Simulation summary

When baddeleyite-type niobium oxynitride (space group P21/c) is calculated with r2SCAN shifted to the HSE06 gap, the long-wavelength refractive index is 2.90, the high-frequency dielectric constant is 8.43, the real part of the complex refractive index at 589 nm is 3.11, the optical birefringence (λ → ∞) is 0.212, the birefringence Δn at 589 nm is 0.274 and the V-number is 11.

When monoclinic KCdBe2F8 (space group C2/m) is calculated with r²SCAN, the average QTAIM atomic volume of K is 19.6 Å³, the average QTAIM atomic volume of Cd is 13.7 Å³, the average QTAIM atomic volume of Be is 1.3 Å³ and the average QTAIM atomic volume of F is 14.1 Å³.

We ran r²SCAN on Ag3AsO4 (space group R3c) and found that its compression modulus is 78 GPa.

When monoclinic Ag3SnSe2S2 (space group C2) is calculated with r2SCAN+rVV10, the modulus of rigidity is 9.6 GPa, the Young modulus is 27.4 GPa, the Poisson's ratio is 0.42, the calculated density is 5.52 g/cm3, the inverse volume compressibility is 58.1 GPa and the universal anisotropy factor AU is 2.0.

We ran r²SCAN on tetragonal LaPdGaGe2 (space group I-4m2) and found that its principal component of the electric field gradient at the germanium site is -9.04 ×10²¹ V/m², its Ge quadrupolar asymmetry parameter ηQ is 0.25, its magnitude of the Ge quadrupole coupling constant is 42.8 MHz and its Ge NQR frequency ν_NQR (highest line) is 7.10 MHz.

We ran r²SCAN on tetragonal ScNi2Si3 (space group I4/mmm) (remark: metallic, and in good metals electrons carry most of the heat) and found that its PBEsol Wiedemann-Franz electronic thermal conductivity κel at 300 K is 30 W m-1 K-1, its K/G is 1.80, its longitudinal speed of sound is 7.34 km/s, its transverse sound velocity is 4.14 km/s, its average sound velocity is 4.61 km/s, its Debye temperature TD is 569 K and its glass limit of κ_lat is 1.5 W m-1 K-1.

We ran r²SCAN on monoclinic NiCoSb2S2 (space group P21) and found that its saturation magnetization is 0.11 T and its spin polarization P at the Fermi energy is 99 %.

When monoclinic KNiAl2(PO4)3·2H2O (space group C2/c) is calculated with r2SCAN+U, the magnitude of the Ni quadrupole coupling constant is 3.14 MHz, the Ni NQR frequency ν_NQR (highest line) is 1.77 MHz, the principal component of the electric field gradient at the aluminum site is -0.69 ×10²¹ V/m², the Al quadrupolar asymmetry parameter ηQ is 0.64, the magnitude of the Al quadrupole coupling constant is 2.45 MHz and the Al NQR frequency ν_NQR (highest line) is 0.688 MHz.

We ran r²SCAN on orthorhombic BaAg2Al5 (space group Immm) and found that its elastic stiffness C44 is 37.8 GPa, its elastic stiffness C55 is 37.0 GPa and its elastic stiffness C66 is 53.6 GPa.

We ran r2SCAN shifted to the HSE06 gap + SOC on trigonal RbKPb2As2 (space group P3m1) and found that its long-wavelength refractive index is 3.40, its high-frequency dielectric constant is 11.5, its real part of the complex refractive index at 589 nm is 3.58, its optical birefringence (λ → ∞) is 0.631, its birefringence Δn at 589 nm is 1.084 and its photon energy at which the direct absorption coefficient reaches 1 μm⁻¹ is 0.51 eV.

When monoclinic NbVCu (space group P21/m) is calculated with r²SCAN, the magnitude of the V quadrupole coupling constant is 2.95 MHz, the V NQR frequency ν_NQR (highest line) is 0.628 MHz, the principal component of the electric field gradient at the copper site is 0.35 ×10²¹ V/m², the Cu quadrupolar asymmetry parameter ηQ is 0.72, the magnitude of the Cu quadrupole coupling constant is 1.87 MHz and the Cu NQR frequency ν_NQR (highest line) is 1.01 MHz.

We ran r2SCAN+rVV10 on C12H18N4O6U (space group P-1) and found that its average QTAIM atomic volume of N is 12.0 Å³, its average QTAIM atomic volume of H is 6.2 Å³, its average QTAIM atomic volume of U is 14.7 Å³, its average QTAIM atomic volume of C is 9.5 Å³ and its average QTAIM atomic volume of O is 16.4 Å³.

We ran r²SCAN on Ba5Au2Ga2 (space group Cmce) and found that its formation energy is -0.56 eV per atom.

We ran r²SCAN on rhombohedral Tb2PtAl6Si4 (space group R-3m) and found that its density of states at the Fermi energy is 0.21 per eV per atom.

We ran r²SCAN on orthorhombic PtCu2Al6 (space group Immm) and found that its visible light transmittance of a 10 nm film is 60 %, its hyperbolic window width is 0.00 eV and its average interband contribution to Im(ε) in the 800–2500 nm range is 22.

We ran r2SCAN+rVV10 on trigonal Rb3H2I (space group P-3m1) and found that its magnitude of the I quadrupole coupling constant is 165 MHz and its I NQR frequency ν_NQR (highest line) is 49.4 MHz.